{"formula": "Ge₂S₃Te", "sg": "P3m1", "xc": "r2SCAN-L", "average DOS within approximately ±0.2 eV of the Fermi level [states/eV per atom]": 0.367}
{"formula": "Zn₄YBa", "sg": "Immm", "xc": "r2SCAN", "average DOS within approximately ±0.2 eV of the Fermi level [states/eV per atom]": 0.694}
{"formula": "TcBaN₃", "sg": "Cmcm", "xc": "r2SCAN", "remark": "doubtful: the average over energy may be far from the value at the Fermi level itself, and can even change the other way", "average DOS within approximately ±0.2 eV of the Fermi level [states/eV per atom]": 0.341}
{"formula": "AlZnMgCa", "sg": "F4̄3m", "case": "at a pressure of 1.5 GPa", "xc": "MS-B86bl", "average DOS within approximately ±0.2 eV of the Fermi level [states/eV per atom]": 0.294, "mean Fermi speed [10⁵ m/s]": 9.649}
{"formula": "ZnNi₆W", "sg": "P4/mmm", "xc": "LDA", "average DOS within approximately ±0.2 eV of the Fermi level [states/eV per atom]": 0.274}
{"formula": "GaAu₂Y₃", "sg": "P4/mmm", "case": "+1.5% strain along [100], no Poisson relaxation", "xc": "LDA", "average DOS within approximately ±0.2 eV of the Fermi level [states/eV per atom]": 0.611, "E_strain [meV/atom]": 1.913, "uniaxial stress σ (positive in tension) [GPa]": 1.888}
{"formula": "In₂Ru₂LaB", "sg": "P4/mmm", "xc": "HSE06", "average DOS within approximately ±0.2 eV of the Fermi level [states/eV per atom]": 0.268, "GH [GPa]": 90.01, "Young's modulus (Voigt–Reuss–Hill average) [GPa]": 220.5, "elastic stiffness coefficient c11 [GPa]": 299.6, "elastic stiffness coefficient c12 [GPa]": 72.58, "elastic stiffness coefficient c13 [GPa]": 65.41}
{"formula": "SnAg₅", "sg": "R32", "xc": "HSE06", "average DOS within approximately ±0.2 eV of the Fermi level [states/eV per atom]": 0.247}
{"formula": "AlAuTi", "sg": "Immm", "xc": "HSE06", "average DOS within approximately ±0.2 eV of the Fermi level [states/eV per atom]": 0.606}
{"formula": "YNiZn4", "sg": "R3m", "case": "on the lattice of YPdZn4", "xc": "LAK", "average DOS within approximately ±0.2 eV of the Fermi level [states/eV per atom]": 0.531}
{"formula": "CuLi₂", "sg": "I4/mmm", "case": "at the lattice parameters of Ag₂Cu", "xc": "TM", "average DOS within approximately ±0.2 eV of the Fermi level [states/eV per atom]": 0.406, "mean Fermi speed [10⁵ m/s]": 6.486}
{"formula": "Co₂BaSb₂", "sg": "I4/mmm", "xc": "r2SCAN", "average DOS within approximately ±0.2 eV of the Fermi level [states/eV per atom]": 0.559, "spin polarization near the Fermi level [%]": -1.49, "GH [GPa]": 32.35, "Young's modulus (Voigt–Reuss–Hill average) [GPa]": 80.92, "elastic stiffness coefficient c11 [GPa]": 139.2, "elastic stiffness coefficient c12 [GPa]": 24.57}
{"formula": "Ca2AuSn", "sg": "P4/mmm", "xc": "rev-vdW-DF2", "average DOS within approximately ±0.2 eV of the Fermi level [states/eV per atom]": 0.442}
{"formula": "CaPtN", "sg": "P42/mmc", "xc": "HSE06", "average DOS within approximately ±0.2 eV of the Fermi level [states/eV per atom]": 0.247, "GH [GPa]": 48.13, "Young's modulus (Voigt–Reuss–Hill average) [GPa]": 126.5, "elastic stiffness coefficient c11 [GPa]": 326.3, "elastic stiffness coefficient c12 [GPa]": 111.3, "elastic stiffness coefficient c13 [GPa]": 45.17}
{"formula": "Hf₃ON", "sg": "R3m", "xc": "LDA", "average DOS within approximately ±0.2 eV of the Fermi level [states/eV per atom]": 0.362}
{"formula": "Ru₃Sc₂Ta", "sg": "P4/mmm", "xc": "LDA", "average DOS within approximately ±0.2 eV of the Fermi level [states/eV per atom]": 0.295}
{"formula": "Mg2La2Ag3AuGa2", "sg": "C2", "xc": "PBEsol", "average DOS within approximately ±0.2 eV of the Fermi level [states/eV per atom]": 0.618, "GH [GPa]": 15.47, "Young's modulus (Voigt–Reuss–Hill average) [GPa]": 43.18, "νH": 0.396, "isotropic aggregate VP [km s⁻¹]": 3.435, "polycrystalline shear wave velocity [km s⁻¹]": 1.428}
{"formula": "Cu₂LaSi₃", "sg": "P6/mmm", "xc": "HSE06", "average DOS within approximately ±0.2 eV of the Fermi level [states/eV per atom]": 0.236, "GH [GPa]": 47.96, "Young's modulus (Voigt–Reuss–Hill average) [GPa]": 125.3, "elastic stiffness coefficient c11 [GPa]": 165.4, "elastic stiffness coefficient c12 [GPa]": 83.32, "elastic stiffness coefficient c13 [GPa]": 63.07}
{"formula": "Y2Ni2Al", "sg": "Immm", "xc": "r2SCAN", "average DOS within approximately ±0.2 eV of the Fermi level [states/eV per atom]": 0.657}
{"formula": "ZrCuSn", "sg": "P63/mmc", "xc": "HSE06", "average DOS within approximately ±0.2 eV of the Fermi level [states/eV per atom]": 0.340}
{"formula": "Sc₂C", "sg": "I4₁/amd", "case": "at the lattice parameters of Sc₂O", "xc": "r2SCAN-L", "average DOS within approximately ±0.2 eV of the Fermi level [states/eV per atom]": 0.608}
{"formula": "Sn₂YAl", "sg": "I4/mmm", "xc": "MS-PBEl", "average DOS within approximately ±0.2 eV of the Fermi level [states/eV per atom]": 0.400, "mean Fermi speed [10⁵ m/s]": 8.017}
{"formula": "AlW₂HfN₄", "sg": "P3m1", "xc": "mBEEF", "average DOS within approximately ±0.2 eV of the Fermi level [states/eV per atom]": 0.522}
{"formula": "Al₅Ni₄Nb", "sg": "P4/mmm", "xc": "LDA", "average DOS within approximately ±0.2 eV of the Fermi level [states/eV per atom]": 0.365}
{"formula": "Ga₂AgAu₂", "sg": "P3̄m1", "xc": "AM05", "average DOS within approximately ±0.2 eV of the Fermi level [states/eV per atom]": 0.262}
{"formula": "Cu₄RuHf", "sg": "F4̄3m", "xc": "SOGGA11", "average DOS within approximately ±0.2 eV of the Fermi level [states/eV per atom]": 1.019}
{"formula": "Sr₄Ca", "sg": "R3̄m", "case": "at the lattice parameters of BaSr₄", "xc": "r2SCAN", "average DOS within approximately ±0.2 eV of the Fermi level [states/eV per atom]": 1.597, "polarization-averaged intraband plasma energy [eV]": 2.838, "bare in-plane plasma frequency ωp,ab [eV]": 2.851, "intraband plasma frequency ωp (E ∥ c) [eV]": 2.811, "directionally averaged resistivity–mean free path product [10⁻¹⁶ Ω m²]": 18.21, "in-plane ρλ product [10⁻¹⁶ Ω m²]": 18.44}
{"formula": "ZnRu₂P", "sg": "P4/mmm", "xc": "HSE06", "average DOS within approximately ±0.2 eV of the Fermi level [states/eV per atom]": 0.250, "mean Fermi speed [10⁵ m/s]": 7.399}
{"formula": "CsBC", "sg": "P6̄m2", "xc": "r2SCAN", "average DOS within approximately ±0.2 eV of the Fermi level [states/eV per atom]": 0.064, "GH [GPa]": 75.23, "Young's modulus (Voigt–Reuss–Hill average) [GPa]": 183.1, "elastic stiffness coefficient c11 [GPa]": 315.7, "elastic stiffness coefficient c12 [GPa]": 103.3, "elastic stiffness coefficient c13 [GPa]": -3.16}
{"formula": "Zn₂AgRu", "sg": "P4/mmm", "case": "at the lattice parameters of RuCuZn₂", "xc": "r2SCAN", "average DOS within approximately ±0.2 eV of the Fermi level [states/eV per atom]": 0.328, "polarization-averaged intraband plasma energy [eV]": 5.340, "bare in-plane plasma frequency ωp,ab [eV]": 5.673, "intraband plasma frequency ωp (E ∥ c) [eV]": 4.601, "directionally averaged resistivity–mean free path product [10⁻¹⁶ Ω m²]": 11.67, "in-plane ρλ product [10⁻¹⁶ Ω m²]": 9.999}
{"formula": "TiCu3", "sg": "Pm-3m", "xc": "r2SCAN", "average DOS within approximately ±0.2 eV of the Fermi level [states/eV per atom]": 1.199, "mean Fermi speed [10⁵ m/s]": 2.742, "spin polarization near the Fermi level [%]": 41.90, "highest spin magnetic moment among all atomic sites [μ_B]": 0.967}
{"formula": "Hf₅Sc", "sg": "P6̄2m", "xc": "LDA", "average DOS within approximately ±0.2 eV of the Fermi level [states/eV per atom]": 0.696}